First-principles data

WMoS4 (Cmm2), Nb on W's site, in the growth that favours it most by r²SCAN+rVV10 with HSE06 band edges => defect formation enthalpy with the Fermi energy at midgap -0.49 eV
tetragonal Zn2CdMgSe4 (I-42m, no. 121), Zn antisite on the Mg site, in the growth that favours it most by r²SCAN+rVV10 with HSE06 band edges => ΔE_f(q = +2) with the Fermi energy at the VBM 0.73 eV, ΔE_f(q = 0) with the Fermi energy at the VBM -0.06 eV
Ag2HgSiO4 (Fmm2), (010) surface, ending in half a plane of Ag over O by DFT (r2SCAN) => vertical relaxation of surface silver (negative towards the centre of the slab) -0.75 angstrom
monoclinic CoMnP2O8(010) slab (P2_1/m, no. 11), 2 O termination above CoMnP2O4 by r²SCAN+U => surface energy γ 0.39 J m-2